Simulation summary

Calculations on the sublimation Er2(OtBu)2(C5H5)4(s) → Er2(OtBu)2(C5H5)4(g) (P21/c molecular crystal with 2 formula units in the primitive unit cell) with rev-vdW-DF2 (remark: this method missed its lab check on differences between like compounds) yield a zero-point contribution to ΔH_sub of -2.2 kJ mol⁻¹.